formula, space group, case, theory, remark, specific surface energy [J m-2]
AgZn3Pd(PO4)3 (010) surface, "C2/c, no. 15", -, r²SCAN+rVV10, -, 0.8
barium bismuth telluride (Ba7Bi2Te4), "P1, no. 1", (10-2) surface plane, r²SCAN+rVV10, -, 0.5
Ag2CdSn3Se2S6 (0001) surface, "R-3m, no. 166", -, r²SCAN+rVV10, -, 0.5
Hf2Ta8CuC9N2, R-3m, (0001) surface, r²SCAN, -, 1.3
ytterbium protactinium oxide (Yb2Pa2O7), "Fd-3m, no. 227", (331) surface plane, r²SCAN, -, 1.0
cesium scandium zirconium sulfide (Cs3Sc7Zr3S15), "Cm, no. 8", (001) surface plane, r²SCAN, -, 0.3
Ra28In24OSe19, Cm, (001) surface, r²SCAN+rVV10, -, 0.4
ordered BaHf0.5Zr0.5N2 (101) surface, "I-4, no. 82", -, r²SCAN, may be polar, 1.4